{"compound": "Pb3SeTe2", "space_group": "C2/c, monoclinic", "system": "(010) facet, 20.2 Å film", "method": "r2SCAN+rVV10", "conduction band minimum below the vacuum level [eV]": 4.05}
{"compound": "Bi2Sb4SeTe8", "system": "two-dimensional (2D) nanosheet", "method": "DFT-LDA", "remark": "doubtful", "conduction band minimum below the vacuum level [eV]": 4.69}
{"compound": "ordered Hf0.4Zr0.6S1.4Se0.6", "system": "titanium atom occupying a hafnium lattice site (Ti_{Hf}) (next to 2 S and 4 Se) in a sheet, 1 in 4", "method": "HSE06 hybrid DFT", "conduction band minimum below the vacuum level [eV]": 5.07}
{"compound": "Hf2TiO6", "space_group": "P4_2/mnm, tetragonal", "system": "(001) facet, 18.7 Å film", "method": "HISS", "conduction band minimum below the vacuum level [eV]": 1.41}